First-principles data

CdPaF6 (Fm-3m) by r2SCAN -> computed band gap 1.37 eV
Cr2InBaO8 (P-3, no. 147) by r2SCAN+U -> formation energy -2.09 eV per atom